First-principles data

| Compound | System | Theory | Remark | Result |
|---|---|---|---|---|
| Si(001)/SiO2 interface | Si dangling bond (backed by three Si, a model of the Pb1 centre) with added OH near the interface, at a depth of 0.7 Å in the Si from interface 2 | hybrid DFT (HSE06) | one site in one model | total spin magnetization in charge state 0 0.00 μB |
| interstitial H near the interface of monoclinic HfO2(001) on amorphous SiO2 | 2.3 Å into the monoclinic HfO2 from interface 2, bonded to 1 O at charge +1, bonded to 2 Hf at charge -1 | hybrid DFT (HSE06) | one site in one model; its depth differs with its charge | total spin magnetization in charge state +1 0.00 μB; shortest interatomic distance from the H atom to a bonded neighbour, O, charge state +1 0.981 Å; intrinsic atomic orbital charge, H atom, q = +1 0.40 e |
| near-interfacial V_O defect containing 2 added F atoms, a-HfO2 on a-In2O3 | 6.5 Å deep in a-In2O3, measured from interface 1 | hybrid DFT (HSE06) | one site in one model | total spin magnetization in charge state +1 1 μB; Hirshfeld spin population of the most spin-polarized atom, O, charge state +1 0.61 μB |
| Ge substitutional at the Ga site of freestanding single-layer GaS | - | hybrid DFT (HSE06) | such sites, shapes and spins missed their lab check | total magnetic moment (spin only) in charge state -1 0.0 μB; minimum Ge–S distance for defect charge -1 2.35 Å; Bader (QTAIM) charge of the Ge atom, q = -1 0.39 e |
| H at an interstitial site near the interface between the WSe2 monolayer and its amorphous HfO2 overlayer | 6.7 Å deep in the amorphous HfO2 measured from interface #2, number of bonds: 1 to O for charge +1 e, 2 to Hf for charge -1 e | HSE06+D3(BJ) | one site in one model | total spin magnetization in charge state -1 0.00 μB; shortest interatomic distance from the H atom to a bonded neighbour, Hf, charge state -1 1.894 Å; intrinsic atomic orbital charge, H atom, q = -1 -0.24 e |
| an O vacancy with added H near the interface of amorphous HfO2 on amorphous InGaZn4O7 | 0.9 Å into the amorphous InGaZn4O7 from interface 2 | hybrid DFT (HSE06) | one site in one model; the passivant doesn't stay bonded at the defect; its depth differs with its charge | total spin magnetization in charge state +3 0.00 μB; shortest interatomic distance from the H atom to a bonded neighbour, O, charge state +3 0.962 Å; intrinsic atomic orbital charge, H atom, q = +3 0.34 e |
| H_i point defect near the interface of a-Al2O3 on a-InGaZn4O7 | 1.7 Å deep in the amorphous InGaZn4O7 measured from interface #2, number of bonds: 1 to O for charge +1 e, 2 to Zn for charge -1 e | hybrid DFT (HSE06) | one site in one model; its depth differs with its charge | total spin magnetization in charge state +1 0.00 μB; shortest interatomic distance from the H atom to a bonded neighbour, O, charge state +1 0.963 Å; intrinsic atomic orbital charge, H atom, q = +1 0.38 e |
| O interstitial near the interfaces of HfO2 on SiO2 on Si(001) | SiO2 on the top face of Si(001), in the amorphous SiO2 1.1 Å from interface 1, 2-fold Si-coordinated at charge 0, 2-fold at charge -2 | hybrid DFT (HSE06) | one site in one model; its depth differs with its charge | total spin magnetization in charge state -1 1 μB; shortest interatomic distance from the O atom to a bonded neighbour, Si, charge state -1 1.616 Å; intrinsic atomic orbital charge, O atom, q = -1 -0.85 e; Hirshfeld spin population of the most spin-polarized atom, O, charge state -1 0.67 μB |
| h-BN (monolayer, free-standing), defect: Be_B | - | hybrid DFT (HSE06) | such sites, shapes and spins missed their lab check | total magnetic moment (spin only) in charge state -1 0.0 μB; minimum Be–N distance for defect charge -1 1.55 Å; Bader (QTAIM) charge of the Be atom, q = -1 1.70 e |
| V_O + N near the interface of a-Al2O3 on a-SiO2 | 0.6 Å deep in a-Al2O3, measured from interface 1 | hybrid DFT (HSE06) | one site in one model | total spin magnetization in charge state -1 0.00 μB; shortest interatomic distance from the N atom to a bonded neighbour, Si, charge state -1 1.67 Å; intrinsic atomic orbital charge, N atom, q = -1 -1.15 e |
| H substitutional at the Se site of freestanding single-layer GaSe | - | hybrid DFT (HSE06) | such sites, shapes and spins missed their lab check | total magnetic moment (spin only) in charge state +1 0.0 μB; minimum H–Ga distance for defect charge +1 1.86 Å; Bader (QTAIM) charge of the H atom, q = +1 -0.46 e; total magnetic moment (spin only) in charge state 0 1 μB; minimum H–Ga distance for defect charge 0 1.61 Å; Bader (QTAIM) charge of the H atom, q = 0 -0.42 e |
| H interstitial near where Al2O3 meets the (0001) face of GaN | Ga-polar (0001) GaN/Al2O3 interface #1, site 1.3 Å into GaN, 1-fold coordinated to N at q = +1, 1-fold to Ga at q = -1 | hybrid DFT (HSE06) | one site in one model; its depth differs with its charge | total spin magnetization in charge state -1 0.00 μB; shortest interatomic distance from the H atom to a bonded neighbour, Ga, charge state -1 1.768 Å; intrinsic atomic orbital charge, H atom, q = -1 -0.20 e |
| interstitial hydrogen near the interface of SiO2 with Si0.5Ge0.5(001) pseudomorphically strained to Si | 2.1 Å inside the Si0.5Ge0.5 from interface no. 1, bonded to 2 Si for the +1 charge state, to 1 Si for the -1 charge state | hybrid DFT (HSE06) | one site in one model | total spin magnetization in charge state +1 0.00 μB; shortest interatomic distance from the H atom to a bonded neighbour, Si, charge state +1 1.694 Å; intrinsic atomic orbital charge, H atom, q = +1 -0.19 e |
| monolayer penta-PdS2 (free-standing) containing Rh_Pd | - | hybrid DFT (HSE06) | such sites, shapes and spins missed their lab check | total magnetic moment (spin only) in charge state -1 0.0 μB; minimum Rh–S distance for defect charge -1 2.27 Å; Bader (QTAIM) charge of the Rh atom, q = -1 0.26 e |
| V_Si near the interface of 4H-SiC with SiO2 on both polar c-plane faces | 5.8 Å into 4H-SiC from interface 1 (Si face, (0001), 4H-SiC/SiO2), site bonded to 4 C | hybrid DFT (HSE06) | one site in one model | total spin magnetization in charge state -3 1 μB; nearest C–C spacing across the vacancy for q = -3 3.12 Å; Hirshfeld spin population of the most spin-polarized atom, C, charge state -3 0.54 μB |
| V_O + S near the interface of a-Al2O3 on a-In3GaZn2O8 | 0.4 Å deep in a-Al2O3, measured from interface 1 | hybrid DFT (HSE06) | one site in one model; the passivant doesn't stay bonded at the defect; its depth differs with its charge | total spin magnetization in charge state +4 0.00 μB; shortest interatomic distance from the S atom to a bonded neighbour, O, charge state +4 1.611 Å; intrinsic atomic orbital charge, S atom, q = +4 0.74 e |